Computed values

compound & case & functional & remark & result \\
\hline
amorphous Ga2O3 & Ga atom (with a share of the trapped electrons; neighbours O at 1.92, 1.98, 2.00 and 2.05 Å; nearest metal Ga at 2.63 Å; 1.58 Å from the defect) at an O vacancy (charge 0; the missing O was bonded to 3 Ga; nearest metals Ga at 1.5 Å, Ga at 1.6 Å, Ga at 2.5 Å, Ga at 3.3 Å and Ga at 3.3 Å) & r2SCAN meta-GGA & such values missed their lab check; a learned potential made the glass & quadrupole coupling C_Q of ⁷¹Ga -13.9 MHz; field-gradient asymmetry η 0.69 \\
amorphous InGaZnO4 & Ga atom (with a share of the trapped electrons; neighbours O at 1.92, 1.93 and 1.96 Å; nearest metal Zn at 2.49 Å; 1.6 Å from the defect) at an O vacancy holding one H (charge -1; as H on metal; the missing O was bonded to 2 Ga and 1 Zn; nearest metals Ga at 1.6 Å, Zn at 1.6 Å, Ga at 1.9 Å, Zn at 3.6 Å and Ga at 3.8 Å) & r2SCAN meta-GGA & such values missed their lab check; a learned potential made the glass; metals trap two of the electrons, and in HSE06 such forms are almost never as stable as charge +1; includes a lasting rearrangement of the glass & quadrupole coupling C_Q of ⁷¹Ga 26.9 MHz; field-gradient asymmetry η 0.68 \\
amorphous Ga-Zn oxide (Ga:Zn = 5:1) & Ga atom (bonded to 4 O; to 5 O without the defect; 2.41 Å from the defect) at an O vacancy holding one H (charge +1; as H on metal; the missing O was bonded to 2 Ga and 2 Zn; nearest metals Ga at 1.9 Å, Zn at 2.0 Å, Zn at 2.3 Å, Ga at 2.4 Å and Ga at 3.2 Å) & HSE06 on r2SCAN geometries & such values missed their lab check; a learned potential made the glass & quadrupole coupling C_Q of ⁷¹Ga 27.7 MHz \\
a-Ga-Zn-O (cation ratio Ga:Zn = 2:1) & Ga atom (bonded to 4 O; to 5 O without the defect; 3.24 Å from the defect) at interstitial H (charge -1; as H on metal; nearest metals Ga at 1.6 Å, Ga at 2.1 Å, Ga at 2.9 Å, Zn at 3.1 Å and Zn at 3.2 Å) & HSE06 on r2SCAN geometries & such values missed their lab check; a learned potential made the glass; usually not the lowest form at this charge; includes a lasting rearrangement of the glass & quadrupole coupling C_Q of ⁷¹Ga -25.8 MHz \\
a-In-Ga-O (cation ratio In:Ga = 1:1) & Ga atom (bonded to 4 O; 1.69 Å from the defect) at an O vacancy (charge +2; the missing O was bonded to 1 In and 2 Ga; nearest metals Ga at 1.7 Å, Ga at 1.8 Å, In at 2.1 Å, Ga at 3.0 Å and Ga at 3.2 Å) & LAK on r2SCAN geometries & such values missed their lab check; a learned potential made the glass & quadrupole coupling C_Q of ⁷¹Ga 15.3 MHz \\
amorphous In-Ga-Zn oxide (In:Ga:Zn = 1:3:2) & Ga atom (bonded to 5 O; 3.17 Å from the defect) at an O vacancy holding one H (charge -1; as H on metal; the missing O was bonded to 3 Ga; nearest metals Ga at 1.6 Å, Ga at 1.8 Å, Ga at 2.1 Å, Ga at 3.4 Å and Ga at 3.6 Å) & HSE06 on r2SCAN geometries & such values missed their lab check; a learned potential made the glass; metals trap two of the electrons, and in HSE06 such forms are almost never as stable as charge +1 & quadrupole coupling C_Q of ⁷¹Ga -25.8 MHz \\
a-In-Ga-O (cation ratio In:Ga = 2:1) & Ga atom (bonded to 6 O at 1.90 to 2.14 Å), defect-free, quenched sample 2 & r2SCAN with semicore states & such values missed their lab check; a learned potential made the glass & quadrupole coupling C_Q of ⁷¹Ga 25.2 MHz \\
amorphous oxide with a metal composition of In:Ga:Zn = 2:1:1 & Ga atom (bonded to 4 O; 3.65 Å from the defect) at interstitial H (charge -1; as a hydroxyl; nearest metals In at 2.8 Å, In at 2.8 Å, In at 2.9 Å, In at 3.0 Å and In at 3.1 Å) & r2SCAN meta-GGA & such values missed their lab check; a learned potential made the glass; it may ionize in a larger cell; metals trap two of the electrons, and in HSE06 such forms are almost never as stable as charge +1; includes a lasting rearrangement of the glass & quadrupole coupling C_Q of ⁷¹Ga -11.9 MHz; field-gradient asymmetry η 0.51 \\
amorphous oxide with a metal composition of In:Ga:Zn = 1:2:1 & Ga atom (bonded to 5 O at 1.89 to 2.03 Å), defect-free, quenched sample 2 & HSE06 on r2SCAN geometries & such values missed their lab check; a learned potential made the glass & quadrupole coupling C_Q of ⁷¹Ga -19.2 MHz \\
amorphous oxide with a metal composition of In:Ga:Zn = 2:2:1 & Ga atom (bonded to 4 O; 3.80 Å from the defect) at interstitial H (charge +1; as a hydroxyl; nearest metals Zn at 2.4 Å, Zn at 2.6 Å, In at 2.7 Å, In at 2.7 Å and In at 2.8 Å) & LAK on r2SCAN geometries & such values missed their lab check; a learned potential made the glass; the sign means little, as η is near 1 & quadrupole coupling C_Q of ⁷¹Ga 10.0 MHz \\
amorphous In-Ga-Zn oxide (In:Ga:Zn = 2:3:1) & Ga atom (bonded to 4 O at 1.82 to 1.91 Å), defect-free, quenched sample 2 & HSE06 on r2SCAN geometries & such values missed their lab check; a learned potential made the glass & quadrupole coupling C_Q of ⁷¹Ga -19.3 MHz \\
amorphous In-Ga oxide (In:Ga = 1:5) & Ga atom (bonded to 4 O at 1.81 to 1.88 Å) (the lower in coupling of 2 such), defect-free, quenched sample 2 & r2SCAN meta-GGA & such values missed their lab check; a learned potential made the glass & quadrupole coupling C_Q of ⁷¹Ga -18.2 MHz; field-gradient asymmetry η 0.07 \\
amorphous oxide with a metal composition of In:Ga:Zn = 3:1:1 & Ga atom (bonded to 4 O at 1.83 to 1.93 Å), defect-free, quenched sample 1 & r2SCAN with semicore states & such values missed their lab check; a learned potential made the glass & quadrupole coupling C_Q of ⁷¹Ga -18.4 MHz \\
amorphous In-Ga-Zn oxide (In:Ga:Zn = 2:1:2) & Ga atom (bonded to 4 O; 2.93 Å from the defect) at interstitial H (charge +1; as a hydroxyl; nearest metals Ga at 2.3 Å, Zn at 2.4 Å, Ga at 2.5 Å, Ga at 2.9 Å and In at 3.3 Å) & LAK on r2SCAN geometries & such values missed their lab check; a learned potential made the glass; includes a lasting rearrangement of the glass & quadrupole coupling C_Q of ⁷¹Ga 14.0 MHz \\
amorphous In-Ga-Zn oxide (In:Ga:Zn = 1:3:6) & Ga atom (bonded to 4 O; 2.56 Å from the defect) at interstitial H (charge -1; as a hydroxyl; nearest metals Zn at 2.4 Å, Zn at 2.5 Å, Zn at 2.6 Å, Ga at 2.6 Å and Zn at 3.0 Å) & r2SCAN meta-GGA & such values missed their lab check; a learned potential made the glass; metals trap two of the electrons, and in HSE06 such forms are almost never as stable as charge +1; includes a lasting rearrangement of the glass & quadrupole coupling C_Q of ⁷¹Ga 15.8 MHz; field-gradient asymmetry η 0.73 \\